Calculated properties

In2SeS, sheet by HSE06@PBE (remark: doubtful) => CBM depth below vacuum 4.3 eV
ordered In0.375Ga0.625Se, isolated sheet, isotropic in-plane strain of -1% by LDA (remark: doubtful) => CBM depth below vacuum 4.0 eV
ordered Cd0.5Zn0.5F2, isolated sheet, uniaxial ε = +3.6% along the shortest lattice translation by LAK => CBM depth below vacuum 4.5 eV
tin(IV) sulfide, isolated sheet by HSEsol => CBM depth below vacuum 5.0 eV
InGaSe3, isolated sheet, ΔL/L0 = +2% along the in-plane direction orthogonal to a shortest lattice vector, other dimensions clamped by GGA-PBEsol (remark: doubtful) => CBM depth below vacuum 5.8 eV
Sc2SeTe2, isolated sheet by HSE => CBM depth below vacuum 4.7 eV
ordered W0.25Mo0.75S0.25Se1.75, isolated sheet, isotropic in-plane strain of +2% by PBE+SOC (remark: doubtful) => CBM depth below vacuum 4.3 eV
WSSe, isolated sheet, isotropic in-plane strain of +0.8% by HSE06@PBE (remark: doubtful) => CBM depth below vacuum 3.9 eV